Calculated properties

hungchaoite (MgB4O5(OH)4·7H2O) | r2SCAN+rVV10 | electron density of states mass 0.58 m_e | effective density of conduction states at 300 K 1.1e+19 per cm³ | distance to the next conduction band 1.39 eV | hole mass 16 m_e | hole density of states mass 14 m_e | effective density of valence states at 300 K 1.3e+21 per cm³
Al7Bi4FeO18 [P2] | r2SCAN+U | electron density of states mass 26 m_e | effective density of conduction states at 300 K 3.3e+21 per cm³ | distance to the next conduction band of its spin 0.00 eV | hole mass 39 m_e | hole density of states mass 15 m_e | effective density of valence states at 300 K 1.5e+21 per cm³
NaIn3Cr2Cl9 [C2/m] | r2SCAN+U+rVV10 | electron density of states mass 0.79 m_e | effective density of conduction states at 300 K 1.8e+19 per cm³ | distance to the next conduction band of its spin 0.14 eV | distance to the conduction bottom of the other spin 2.14 eV | hole mass 1.4 m_e | hole density of states mass 1.1 m_e
CdTe2Zn [R3m] | r2SCAN+rVV10 | electron density of states mass 0.11 m_e | effective density of conduction states at 300 K 9.1e+17 per cm³ | distance to the next conduction band 0.95 eV | hole mass 0.50 m_e | hole density of states mass 1.2 m_e | effective density of valence states at 300 K 3.2e+19 per cm³
MnCrGeF6 [Cc] | r2SCAN+U | electron density of states mass 5.9 m_e | effective density of conduction states at 300 K 3.6e+20 per cm³ | distance to the next conduction band of its spin 0.28 eV | hole density of states mass 22 m_e | effective density of valence states at 300 K 2.5e+21 per cm³ | distance to the next valence band of its spin 0.24 eV
Ba4Cr2WMoO12 [R-3m] | r2SCAN+U | electron density of states mass 1.9 m_e | effective density of conduction states at 300 K 6.5e+19 per cm³ | distance to the next conduction band of its spin 0.73 eV | hole mass 2.4 m_e | hole density of states mass 4.7 m_e | effective density of valence states at 300 K 2.6e+20 per cm³
O6PbTeTi [P-31c] | r2SCAN | electron density of states mass 0.75 m_e | effective density of conduction states at 300 K 1.6e+19 per cm³ | distance to the next conduction band 0.15 eV | hole mass 0.70 m_e | hole density of states mass 0.71 m_e | effective density of valence states at 300 K 1.5e+19 per cm³
Sb4Sn3 [P-43m] | r2SCAN+rVV10 | electron density of states mass 0.41 m_e | effective density of conduction states at 300 K 6.6e+18 per cm³ | distance to the next conduction band 0.00 eV | hole mass 0.34 m_e | hole density of states mass 2.1 m_e | effective density of valence states at 300 K 7.6e+19 per cm³